Crystal	Space group	Case	Method	Remark	Result
4H-silicon carbide	-	F_C-V_Si complex, h site of Si, k site of C, net magnetization 2 μB in the +1 charge state and 1 μB in the 0 charge state, 0 charge state in a metastable structure	HSE06	-	mass-weighted displacement ΔQ between the charge states (+1/0) 0.84 amu^½ Å; largest displacement of an atom between the charge states (+1/0) 0.06 Å
zinc blende Si₀.₅Ge₀.₅	-	Bᵢ, chemically ordered alloy, total spin moment of 0 μ_B in the +1 charge state and 1 μ_B in the 0 charge state, with the +1 state in a metastable geometry	HISS	one charge is never the lowest (negative U)	mass-weighted displacement ΔQ between the charge states (+1/0) 3.01 amu^½ Å; largest displacement of an atom between the charge states (+1/0) 0.33 Å
silicon-I	-	Nb_Si, spin state with total moment 0 μB for defect charge +1 and 1 μB for defect charge 0	HISS	-	mass-weighted displacement ΔQ between the charge states (+1/0) 9.02 amu^½ Å; largest displacement of an atom between the charge states (+1/0) 0.82 Å
β-silicon nitride	-	Nb_Si, spin state with total moment 2 μB for defect charge -1 and 1 μB for defect charge -2	DD-r2SCAN	-	mass-weighted displacement ΔQ between the charge states (-1/-2) 2.19 amu^½ Å; largest displacement of an atom between the charge states (-1/-2) 0.17 Å
m-hafnium oxide	-	Cᵢ, spin state with total moment 1 μB for defect charge +1 and 0 μB for defect charge 0	HISS	-	mass-weighted displacement ΔQ between the charge states (+1/0) 2.65 amu^½ Å; largest displacement of an atom between the charge states (+1/0) 0.26 Å
α-quartz SiO2	P3221	C on Si's site, net spin 1 μB at charge +1 and 0 μB at charge 0	DD-r2SCAN	-	mass-weighted displacement ΔQ between the charge states (+1/0) 6.31 amu^½ Å; largest displacement of an atom between the charge states (+1/0) 0.78 Å
baddeleyite (zirconia)	-	Cr_Zr, spin state with total moment 0 μB for defect charge +2 and 1 μB for defect charge +1	HSE06	the same atoms are lower as another defect; the spin is unsure	mass-weighted displacement ΔQ between the charge states (+2/+1) 3.14 amu^½ Å; largest displacement of an atom between the charge states (+2/+1) 0.40 Å
2H-aluminum nitride	-	Cd_Al, spin state with total moment 1 μB for defect charge 0 and 0 μB for defect charge -1	HSE06	-	mass-weighted displacement ΔQ between the charge states (0/-1) 1.42 amu^½ Å; largest displacement of an atom between the charge states (0/-1) 0.11 Å
IGZO (InGaZnO₄)	P2/m, no. 10	Si_Ga-V_O complex, ordered-cation model, O site with local environment Ga×1, In×3, mean 2.15 Å, N↑ − N↓ equivalent to 0 μB at q = +3 and 1 μB at q = +2	r2SCAN	one charge is never the lowest (negative U); the pair isn't bound at some charges	mass-weighted displacement ΔQ between the charge states (+3/+2) 3.15 amu^½ Å; largest displacement of an atom between the charge states (+3/+2) 0.16 Å
S on O's site near the interface of amorphous Al2O3 on monolayer MoS2	-	1.0 Å into the amorphous Al2O3 from interface 1, at a site bonded to 3 Al	HSE06+D3(BJ)	one site in one model; includes a wider rearrangement of the stack; not converged with the cell's size; this method missed its lab check; includes rebonding	mass-weighted displacement ΔQ between the charge states (+2/0) 78.9 amu^½ Å
alpha-alumina	-	Sb_Al, spin state with total moment 1 μB for defect charge -1 and 0 μB for defect charge -2	HSE06	-	mass-weighted displacement ΔQ between the charge states (-1/-2) 2.61 amu^½ Å; largest displacement of an atom between the charge states (-1/-2) 0.29 Å
diamond-cubic germanium	-	O_Ge, spin state with total moment 0 μB for defect charge 0 and 1 μB for defect charge -1	HSE06	it has rearranged away from the named sites	mass-weighted displacement ΔQ between the charge states (0/-1) 2.80 amu^½ Å; largest displacement of an atom between the charge states (0/-1) 0.13 Å
rutile titanium dioxide	P4₂/mnm, no. 136	Ag_Ti, total magnetic moment 0 μB for q = -1 and 1 μB for q = -2, metastable configuration at q = -2	HISS	the spin is unsure; depends on the cell's size	mass-weighted displacement ΔQ between the charge states (-1/-2) 2.95 amu^½ Å; largest displacement of an atom between the charge states (-1/-2) 0.29 Å